Calculated properties

Within transition-state theory on r²SCAN+rVV10, bis(tert-butylimido)bis(dimethylamido)molybdenum adsorbed on a full inhibitor layer of bis(dimethylamino)dimethylsilane (bound by SiMe2(NMe2)2 + H* → SiC4H12N* + C2H7N; 1.8 per nm²) on a-Al2O3 (7.2 OH/nm²) (1.11 nm² cell, gas at 10 Pa) (remark: not checked against measurements; crowded by its periodic images; one patch of a glass that a learned potential made; the slab has a lower form; with estimated vibrations) is found to have a lg θeq for molecular adsorption at 250 °C, with no reactions considered of -10.0.

the gas-phase silylation WH2Cp2 + SiH4 → WH(SiH3)Cp2 + H2 was studied in transition-state theory with Eckart tunneling on PW6B95-D3(BJ)//ωB97X-D3(BJ) (remark: not checked against measurements), where its log10 k_HPL at 100 °C (k in cm³/molecule/s) equals -40.6, its log10 k_HPL at 200 °C (k in cm³/molecule/s) equals -35.0, its log10 k_HPL at 300 °C (k in cm³/molecule/s) equals -31.3 and its log10 k_HPL at 400 °C (k in cm³/molecule/s) equals -28.6.

The reaction Hf* + 4 Cl* + 3 HNMe2(g) → Hf vacancy + HfCl(NMe2)3(g) + 3 HCl(g) at a top Hf atom (originally bonded to 4 O and 3 Cl) on chlorinated monoclinic HfO2(-111), with 9.2 Cl per nm² (1.31 nm² cell) was studied in HSE06-D3(BJ)//r²SCAN+rVV10 (remark: r2SCAN+rVV10 missed its lab check on which materials etch; includes the strain of a crowded layer; may include a rearrangement of the surface), where its total reaction energy per atom removed equals 4.56 eV.

Within r²SCAN, V_O near the interfaces of a HfO2/SiO2 bilayer on Si(001) (2.6 Å into the amorphous SiO2 from interface 4, the lower (001) face of Si against SiO2, at a site bonded to 2 Si, Fermi level at the VBM of Si, against O2 molecules) (remark: one site in one model; not converged with the cell's size; not checked against measurements) is found to have an E^f (q = +1) of 6.87 eV.

Within r²SCAN+rVV10, P21/c ZrO2 with 12.5% of the cations replaced by Er, charge-balanced by O vacancies at 3.12% site concentration (stress-free, one quasi-random Zr28Er4O62 cell) is found to have a mean atomic charge of Er from Bader analysis of 2.21 e, a mean atomic charge of Zr from Bader analysis of 2.67 e and a mean atomic charge of O from Bader analysis of -1.35 e.

Within RPBE//rev-vdW-DF2, AlH3(N(CH3)3) adsorbed on Al-terminated θ-CuAl2(001) precovered with 15.7 Al per nm² (1.46 nm² cell) (remark: the same calculation in rev-vdW-DF2 missed its lab check on clean surfaces) is found to have an E_ads (negative if bound) of -0.39 eV and a change in adsorption energy relative to the clean surface (positive = weaker binding) of 0.65 eV.

a vdW bilayer of GaS with zero twist angle and AbbA BccB stacking (sites lettered from the bottom, anions in capitals, doped by two symmetric gates, carriers at 300 K, atoms held fixed) was studied in rev-vdW-DF2 with spin-orbit coupling (remark: not checked against measurements), where its share of the conduction electrons in layer 1 from the bottom at n2D = 0.3×10¹³ cm⁻² equals 0.52, its share of the conduction electrons in layer 2 from the bottom at n2D = 0.3×10¹³ cm⁻² equals 0.48, its share of the conduction electrons in layer 1 from the bottom at n2D = 1×10¹³ cm⁻² equals 0.51, its share of the conduction electrons in layer 2 from the bottom at n2D = 1×10¹³ cm⁻² equals 0.49, its share of the conduction electrons in layer 1 from the bottom at n2D = 3×10¹³ cm⁻² equals 0.50 and its share of the conduction electrons in layer 2 from the bottom at n2D = 3×10¹³ cm⁻² equals 0.50.

a single gas-phase pair of neutral C and Mn atoms (lowest electronic state found) was studied in scalar-relativistic r²SCAN, where its HOMO energy at 0.1 Å equals -3.55 eV, its HOMO energy at 0.125 Å equals -3.34 eV, its HOMO energy at 0.15 Å equals -3.20 eV, its HOMO energy at 0.2 Å equals -3.05 eV, its HOMO energy at 0.25 Å equals -2.96 eV and its HOMO energy at 0.3 Å equals -2.92 eV.